Calculated properties

Ga4SnSb2Se (I-42m) / mTASK / electron effective mass: 0.04 m_e